Simulation summary

Compound & System & Theory & Remark & Result \\
\hline
adsorbate-free Pd(111) surface & ordered monolayer of the amine C8H19N (R-NH2 → RNH2*, R = octyl), 5.09 molecules per nm², 1 per cell & rev-vdW-DF2 & this kind of calculation missed its lab check; r2SCAN+rVV10's magnetism here may be an artefact; such changes were mostly too negative & change in work function on coating -3.24 eV \\
bare monoclinic HfO2(-111) & ordered monolayer of the phosphonic acid C6H2F5O3P (R-PO(OH)2 → RPO3H* + H*, R = pentafluorophenyl, H* on a surface anion), 3.44 molecules per nm², 3 per cell & optB88-vdW on rev-vdW-DF2 geometries & this kind of calculation missed its lab check; such changes were mostly too negative & change in work function on coating (the step in the vacuum level, with no band bending) 0.00 eV \\
hydroxylated wurtzite ZnO(0001), with 5.6 bridging OH per nm² & ordered monolayer of the aminosilane C16H37NSi (O-H* + R-SiMe2(NMe2) → O-SiMe2R* + HNMe2, R = dodecyl), 2.22 molecules per nm², 2 per cell & r2SCAN+rVV10 on rev-vdW-DF2 geometries & this kind of calculation missed its lab check; the polar slab has an unscreened field; such changes were mostly too negative & change in work function on coating (the step in the vacuum level, with no band bending) 0.69 eV \\
unmodified NiAl (110) surface & ordered monolayer of the carboxylic acid C11H5F17O2 (R-COOH → RCOO* + ½ H2, R = 1H,1H,2H,2H-perfluorodecyl), 3.46 molecules per nm², 2 per cell & r2SCAN+rVV10 on rev-vdW-DF2 geometries & this kind of calculation missed its lab check; such changes were mostly too negative & change in work function on coating -0.03 eV \\
clean (101) facet of anatase-phase TiO$_{2}$ & ordered monolayer of the phosphonic acid C11H23O3P (R-PO(OH)2 → RPO3H* + H*, R = undec-10-enyl, H* on a surface anion), 3.45 molecules per nm², 2 per cell & BEEF-vdW on rev-vdW-DF2 geometries & this kind of calculation missed its lab check; such changes were mostly too negative & change in work function on coating (the step in the vacuum level, with no band bending) -0.84 eV \\
bare AlN(10-10) & ordered monolayer of the carboxylic acid C13H10O2 (R-COOH → RCOO* + H*, R = biphenyl-4-yl, H* on a surface anion), 2.59 molecules per nm², 2 per cell & BEEF-vdW on rev-vdW-DF2 geometries & this kind of calculation missed its lab check; such changes were mostly too negative & change in work function on coating (the step in the vacuum level, with no band bending) -1.41 eV \\
clean α-Al$_{2}$O$_{3}$(1$\bar{1}$02) surface & ordered monolayer of the carboxylic acid C19H38O2 (R-COOH → RCOO* + H*, R = octadecyl, H* on a surface anion), 2.74 molecules per nm², 2 per cell & rev-vdW-DF2 & this kind of calculation missed its lab check; such changes were mostly too negative & change in work function on coating (the step in the vacuum level, with no band bending) -1.07 eV \\
adsorbate-free Ir(111) surface & ordered monolayer of the phosphonic acid C8H19O3P (R-PO(OH)2 → RPO3* + H2, R = octyl), 5.24 molecules per nm², 1 per cell & r2SCAN+rVV10 on rev-vdW-DF2 geometries & this kind of calculation missed its lab check; such changes were mostly too negative & change in work function on coating -1.94 eV \\
bare tetragonal SrTiO3(001), SrO-ended & ordered monolayer of the alcohol C10H5F17O (R-OH → RO* + H*, R = 1H,1H,2H,2H-perfluorodecyl, H* on a surface anion), 1.65 molecules per nm², 1 per cell & BEEF-vdW on rev-vdW-DF2 geometries & this kind of calculation missed its lab check; such changes were mostly too negative & change in work function on coating (the step in the vacuum level, with no band bending) 0.42 eV \\
adsorbate-free Ru(0001) surface & ordered monolayer of the phosphonic acid C10H6F17O3P (R-PO(OH)2 → RPO3H* + ½ H2, R = 1H,1H,2H,2H-perfluorodecyl), 2.27 molecules per nm², 1 per cell & rev-vdW-DF2 & this kind of calculation missed its lab check; such changes were mostly too negative & change in work function on coating -0.74 eV \\
bare rutile SnO2(110) & ordered monolayer of the thiol C11H25NS (R-SH → RS* + H*, R = 11-aminoundecyl, H* on a surface anion), 2.33 molecules per nm², 1 per cell & optB88-vdW on rev-vdW-DF2 geometries & this kind of calculation missed its lab check; sensitive to the slab's thickness; such changes were mostly too negative & change in work function on coating (the step in the vacuum level, with no band bending) -1.83 eV \\
bare Cu(100) & ordered monolayer of C6H6O (R-OH → RO* + ½ H2, R = phenyl), 5.26 molecules per nm², 2 per cell & BEEF-vdW on rev-vdW-DF2 geometries & this kind of calculation missed its lab check; such changes were mostly too negative & change in work function on coating -0.36 eV \\
unmodified RuAl (110) surface & ordered monolayer of the phosphonic acid C18H39O3P (R-PO(OH)2 → RPO3H* + ½ H2, R = octadecyl), 3.99 molecules per nm², 1 per cell & BEEF-vdW on rev-vdW-DF2 geometries & this kind of calculation missed its lab check; r2SCAN+rVV10's magnetism here may be an artefact; such changes were mostly too negative & change in work function on coating -1.12 eV \\
bare (010) facet of the β polymorph of Ga$_{2}$O$_{3}$ & ordered monolayer of the sulfonic acid C8H18O3S (R-SO3H → RSO3* + H*, R = octyl, H* on a surface anion), 2.91 molecules per nm², 2 per cell & r2SCAN+rVV10 on rev-vdW-DF2 geometries & this kind of calculation missed its lab check; such changes were mostly too negative & change in work function on coating (the step in the vacuum level, with no band bending) -0.45 eV \\